DFT results

PBEsol on r2SCAN+rVV10 geometries predicts that a free-standing ZrO<sub>2</sub> slab (parent phase: polar orthorhombic Pca21, orientation: (011), cation layers: 8) (polar axis along c, 1×2 cell, F⁻ adsorption on the positive face and F-for-O substitution on the negative face, 3 of each per 76 Å² cell) (remark: not checked against measurements) has an energy of the crystal that it was cut from relative to the bulk monoclinic (P21/c) phase of 52.3 meV per cation.
r2SCAN+rVV10 predicts that an isolated HfO<sub>2</sub>(011) slab of 5 cation layers cleaved from the bulk polar orthorhombic Pmn21 phase (indexed on a 3.4 × 5.1 × 3.8 Å cell, 1×2 cell, with 1 × (O²⁻ added on the positive face and O²⁻ taken off on the negative face) per 87 Å² cell) (remark: not checked against measurements) has an energy of the crystal that it was cut from relative to the bulk monoclinic (P21/c) phase of 109.9 meV per cation.